Computed values

Crystal, Space group, System, Theory, Remark, Result
4H-SiC, -, "P–Mg defect pair (P_Si–Mg_Si), 4H polytype, charge +1, spin 1, on the quasi-cubic site of Si and the quasi-cubic site of Si, about C1 symmetry, nucleus: C with 3 Si at 1.83 to 1.84 Å and 1 Mg at 2.10 Å, 3.42 Å from the atom with the most spin", HSE06, -, isotropic HFCC for ¹³C 14.1 MHz; anisotropic ¹³C HFC A_aniso (A∥ = A_iso + 2A_aniso) 9.80 MHz; net spin within the atom's Voronoi cell 0.205 electrons; s contribution to the site's PAW-sphere spin magnetisation 0.008 electrons; p-orbital spin population in the atom's PAW sphere 0.115 electrons
isolated Zr adatom on clean anatase TiO2(101), -, -, rev-vdW-DF2, "the same calculation in r2SCAN+rVV10 missed its lab check on metal adatoms; the adatom is metastable, as it's lower once it enters or rearranges the surface", "E_ads (vs. isolated atom, negative = bound) -6.617 eV"
Al3Ti, I4/mmm, "free-standing 1.37 nm thick (112) film, D022 structure, 6 atomic layers, 300 K, current along [11-1]", RPBE on rescaled r2SCAN geometries, not checked against measurements; functionals differ widely on its moments, ballistic-limit G/W (chemical potential shift Δμ = -0.2 eV) 8.40 G₀/nm; ballistic-limit G/W (chemical potential shift Δμ = -0.1 eV) 7.02 G₀/nm; ballistic-limit G/W (chemical potential shift Δμ = +0.1 eV) 7.13 G₀/nm; ballistic-limit G/W (chemical potential shift Δμ = +0.2 eV) 5.83 G₀/nm
cubic GaAs, -, "N–Ga defect pair (N_As–Ga_As), 0 charge state, spin-1, near-Cs symmetry", HSE06, the ground state is unsure, sum of As atomic spin populations 0.67 electrons; sum of Ga atomic spin populations 1.33 electrons; sum of N atomic spin populations 0.00 electrons